In2O3(111) (bixbyite, hydroxylated, bridging OH: 3.4 nm⁻²), reacted Hf(NEtMe)4 (turned into C12H33HfN4 (with H from the slab, on O)), coverage 0.56 per nm² by r2SCAN on r2SCAN+rVV10 geometries (remark: other products may be lower) → ΔE_vac (adsorbate-covered minus adsorbate-free surface) -0.31 eV
pristine monoclinic WO3(001) slab after adding 0.9 HCl per nm² as adsorbate, 1.08 nm² cell by HSE06//r2SCAN+rVV10 → vacuum-level shift ΔE_vac from the unmodified surface, with the slab-interior potential as reference 0.20 eV
alpha-quartz SiO2 (P3221), Al on Si's site next to Zr on Si's site, net spin 2 μB at charge +1 and 1 μB at charge 0, in a metastable form at charge +1 by DD-r2SCAN (remark: the same atoms are lower as another defect) → trap level E_t − E_v (+/0) 1.75 eV, trap depth E_c − E_t (+/0) 8.83 eV
zinc-blende Ge0.5Si0.5, Au incorporated on the Si sublattice, ordered model, charge +1, no free-carrier scattering, 1e20 defects/cm³ by PBEsol (partly with r2SCAN force constants) + T-matrix and Boltzmann transport (remark: the same calculation in r2SCAN missed its lab check on dopants that give free carriers; rough, as its electronic state depends on the k-points; the real, disordered material conducts heat much less well; the force constants are rough) → suppression of the phonon thermal conductivity at room temperature 83 %, increase in inverse thermal conductivity at room temperature 45 m K/kW